Simulation summary

PET-MAD-S 1.6 (machine-learned potential) gives I at the Se position (site 1 of 2) in Y8Ge3TeSe4 [R-3m] (substitution level 1/8) a substitution energy of 2.68 eV.
PBEsol predicts that Fe at the Ni position (next to 2 In, 8 Ni and 2 Sn) in SnInNi6 [P4/mmm] (substitution level 1/24) has a lattice constant a of 3.678 Å, a lattice constant c of 7.399 Å, a mean distance from the doped site to its 12 nearest neighbours of 2.606 Å and a change in volume per atom of 0.451 %.
PBEsol gives a CoHfSi(001) slab [Pnma] (10.5 Å thin film) a surface energy of 2.94 J/m2.
BEEF-vdW predicts that Mg at the Sn position in SnCdEu [P63mc] (substitution level 1/12) (remark: doubtful) has a density of states within about 0.4 eV of the Fermi level of 2.212 states/eV per atom.